Formula, Symmetry, System, Functional, Remark, Electron effective mass [m_e]
Hf3S5Te, P31m, "sheet, 4 layers", rVV10, -, 0.44
BiSb3Te6, P21/m, -, DFT (PBEsol), doubtful: the gap is so narrow that the bands may be inverted, 0.18